a free-standing (101) film of 4 cation layers cut from anatase (I41/amd) TiO2, 2×1 cell, with 2 HCl taken up on each face per 39 Å² cell
functional: r2SCAN+rVV10
remark: not checked against measurements; sensitive to the arrangement of H; the k-mesh can miss a band edge
ionisation energy (mean of both faces): 8.14 eV
electron affinity (mean of both faces): 5.66 eV
calculated band gap (counting any surface states): 2.48 eV

free-standing (101) slab of polar orthorhombic (Pca21) HfO2 with 4 cation layers, polar c axis, F⁻ adsorption on the positive face and F-for-O substitution on the negative face, 1 of each per 36 Å² surface cell
functional: r2SCAN+rVV10
remark: the same calculation in HSE06 missed its lab check; the k-mesh can miss a band edge
ionisation energy (from the bulk band edge, polarization's positive face): 7.30 eV
ionisation energy (from the bulk band edge, polarization's negative face): 7.99 eV

free-standing (101) slab of polar orthorhombic (Pca21) ZrO2 with 8 cation layers, [001] polar axis, chlorine replacing oxygen 2 for 1, 1 O replaced per 37 Å² on each face, face polarity from the unrelaxed cut
functional: r2SCAN+rVV10
remark: not checked against measurements; the film left that phase as it relaxed, and what it became depends on the search; the k-mesh can miss a band edge
ionisation energy (polarization's positive face): 8.34 eV
ionisation energy (polarization's negative face): 8.34 eV
electron affinity (polarization's positive face): 4.39 eV
electron affinity (polarization's negative face): 4.39 eV
calculated band gap (counting any surface states): 3.95 eV

a free-standing (112) film of 8 cation layers cut from tetragonal (P42/nmc) Hf0.5Zr0.5O2, indexed on a 3.6 × 3.6 × 5.2 Å cell, Hf and Zr in alternate planes, in-plane lattice relaxed, with areas as cut, bare
functional: r2SCAN+rVV10
remark: not checked against measurements; the film left that phase as it relaxed, and what it became depends on the search; the k-mesh can miss a band edge
ionisation energy (mean of both faces): 5.95 eV
electron affinity (mean of both faces): 1.87 eV
calculated band gap (counting any surface states): 4.08 eV

unsupported (0001) slab of corundum-type α-Al2O3 (space group R-3c) containing 8 cation layers, Miller indices referred to a 4.8 × 4.8 × 13.0 Å cell, 1 NH3 adsorbed per 20 Å² surface cell on each side
functional: one-shot HSE06 on r2SCAN+rVV10 orbitals and geometries
remark: this method missed its lab check; sensitive to the arrangement of H; the k-mesh can miss a band edge
ionisation energy (from the bulk band edge, mean of both faces): 3.66 eV